- OH-terminated amorphous SiO2 (4.1 OH nm⁻²), bis(cyclopentadienyl)dimethylhafnium adsorbed on a full inhibitor layer of butylphosphonic acid (bound by BuPO3H2 + OH* → PC4H10O3* + H2O; 3.4 per nm²), 1.45 nm² supercell: HSE06-D3(BJ)//r²SCAN+rVV10 (remark: not checked against measurements; one patch of a glass that a learned potential made; the slab has a lower form) molecular adsorption energy (negative if bound) -0.85 eV
- amorphous Si3N4 with 4.3 NH2 and 4.3 NH per nm², HfCl4 adsorbed on a full inhibitor layer of benzotriazole (bound by benzotriazole + NH2* → C6H4N3* + NH3; 3.4 per nm²), 1.16 nm² cell: HSE06-D3(BJ)//r²SCAN+rVV10 (remark: not checked against measurements; one patch of a glass that a learned potential made; the slab has a lower form) molecular adsorption energy (negative if bound) -0.77 eV
- clean W(110), MoCl5 adsorbed on a full inhibitor layer of ethanol (bound by EtOH → C2H5O* + ½ H2; 6.7 per nm²), less one molecule per cell,, 1.48 nm² supercell: rev-vdW-DF2//r²SCAN+rVV10 (remark: not checked against measurements; it binds more strongly between the inhibitors; the adsorbed precursor is ionized, so this holds only at about one per cell; the reference layer relaxed to a lower form) molecular adsorption energy (negative if bound) -1.76 eV
- bare Ru(0001), (cyclopentadienyl)tris(dimethylamido)hafnium adsorbed on a full inhibitor layer of C6H6 (bound by C6H6 → C6H6*; 2.5 per nm²), 1.57 nm² cell: optB88-vdW//r²SCAN+rVV10 (remark: not checked against measurements) molecular adsorption energy (negative if bound) -0.95 eV
- bare TiN(100), tetrakis(dimethylamido)molybdenum adsorbed, 1.16 nm² cell: optB88-vdW//r²SCAN+rVV10 (remark: not checked against measurements; crowded by its periodic images) molecular adsorption energy (negative if bound) -2.83 eV